{"compound": "cubic Mg4Rh6PtAs6(111)", "space_group": "Im-3m, no. 229", "method": "r²SCAN", "specific surface energy [J/m²]": 1.08}